compound	space group	case	method	remark	result
NH$_2$/NH-terminated β-Si$_3$N$_4$(0001) (6.0 and 6.0 nm⁻², respectively)	-	reaction N-H* + B(NMe2)3 → N-B(NMe2)2* + HNMe2 (first ligand exchange), 1.50 nm² cell	HSE06-D3(BJ)//r2SCAN+rVV10	r2SCAN+rVV10 missed its lab check on barriers	reaction barrier with respect to the adsorbed initial state 2.12 eV; E(TS) − E(separated reactants) 1.34 eV; E(TS) − E(adsorbed products) 1.81 eV; largest energy rise from any state to any later state along the reaction coordinate, including product desorption 2.12 eV
amorphous Ga-Zn oxide (Ga:Zn = 5:1)	-	O atom (bonded to 3 Ga; 2.93 Å from the defect) at an O vacancy holding one H (charge +1; as H on metal; the missing O was bonded to 3 Ga; nearest metals Ga at 1.7 Å, Ga at 2.3 Å, Ga at 2.5 Å, Ga at 2.9 Å and Ga at 3.3 Å)	LAK on r2SCAN geometries	such values missed their lab check; a learned potential made the glass	¹⁷O C_Q 4.60 MHz
Sc at the coincidence interface of Cu(111) with Al-terminated α-Al2O3(0001)	-	one solute atom per 0.72 nm², matched at 13:4 surface cells, rotated by 13.9°, Al2O3 strained by -4.2% and -4.2%	r2SCAN meta-GGA	not checked against measurements; an idealized interface, with no sites tried inside the Al2O3; the cell's two interfaces act on each other across the thin layer	solute binding energy at the most stable site relative to a substitutional site in bulk Cu, negative if bound -2.84 eV
HfSiO4	I41/amd	Si on Hf's site next to Ti on Hf's site, charge 0, atom: O with 2 Si at 1.65 to 1.72 Å and 1 Ti at 2.69 Å, 1.7 Å from the defect	r2SCAN ΔSCF	such values missed their lab check	O 1s core-level shift relative to the perfect crystal 0.41 eV; initial-state contribution to the O 1s core-level shift relative to the perfect crystal 0.28 eV; final-state contribution to the O 1s core-level shift relative to the perfect crystal 0.13 eV
In-Ga-Zn oxide (amorphous, 3:2:1 metal atomic ratio)	-	In atom (neighbours O at 2.12, 2.12, 2.14, 2.18 and 2.19 Å; nearest metal In at 3.10 Å; 3.3 Å from the defect) at interstitial H (charge +1; as a hydroxyl; nearest metals In at 2.4 Å, In at 2.6 Å, Ga at 3.0 Å, In at 3.1 Å and In at 3.3 Å)	r2SCAN ΔSCF	not checked against measurements; a learned potential made the glass; without the cell's charged background, about 0.2 eV higher per unit of positive charge	E$_B$(In 3d) − ⟨E$_B$(In 3d, defect-free film)⟩ 0.28 eV
amorphous In-Ga-Zn oxide (In:Ga:Zn = 5:1:6)	-	Zn atom (bonded to 4 O; 3.34 Å from the defect) at an O vacancy (charge +2; the missing O was bonded to 3 In; nearest metals In at 2.1 Å, In at 2.3 Å, In at 2.4 Å, In at 3.0 Å and In at 3.2 Å)	HSE06 on r2SCAN geometries	such values missed their lab check; a learned potential made the glass	⁶⁷Zn quadrupolar coupling constant C_Q -28.4 MHz
thermal ALD of ScSi on Sc/Si-terminated ScSi(010) (axes c < a < b) from Sc(Me-amd)Cp2, then SiH4	-	doses: 10 Pa for 2 s then 100 Pa for 10 s, with 5 s purges, Me-amd: N,N'-dimethylacetamidinate	a mean-field microkinetic model on optB88-vdW//rev-vdW-DF2 (worse than guessing on published processes)	this model missed its lab check; the model has no silicide that is richer in Si; the precursor already loosens a ligand as it lands; the model has no sink for the precursor's carbon, so any that stays limits growth; no growth of ScSi, with solid SiC favoured; that may be false, as this functional puts deposition too far uphill	net Sc deposition per ALD cycle at 100 °C 0.00 atoms/nm²; net Si deposition per ALD cycle at 100 °C 0.00 atoms/nm²; net Sc deposition per ALD cycle at 200 °C 0.00 atoms/nm²; net Si deposition per ALD cycle at 200 °C 0.00 atoms/nm²; net Sc deposition per ALD cycle at 400 °C 0.00 atoms/nm²; net Si deposition per ALD cycle at 400 °C 0.00 atoms/nm²
H-saturated 3C-SiC(001) (2×1) surface	-	reaction SiH2Cl2(g) + H* → SiH2Cl* + HCl(g) (exchange with a surface group; the two bonds swap partners) at a surface Si atom, 1.52 nm² cell	r2SCAN+rVV10	not checked against measurements	E$_{ads}$ before reaction (negative = bound) -0.31 eV; energy of reaction between isolated reactants and isolated products 0.85 eV; energy change from separated reactants to products still adsorbed on the surface 0.78 eV; E$_{des}$ of the gaseous product 0.07 eV